orthorhombic AuRu₂Y₅ (space group No. 69), neutral Ru vacancy (site 1 of 2), pure-element reservoirs, 32-atom supercell / SevenNet-0 (machine-learned potential) / defect formation enthalpy ΔH_f 0.8 eV
Ti5MoCo4 (space group P4/mmm), neutral Ti vacancy (site 2 of 3), 40-atom cell, from the pure elements / DFT-LDA (remark: doubtful: it includes the strain energy of another functional's geometry) / defect formation enthalpy ΔH_f 3.1 eV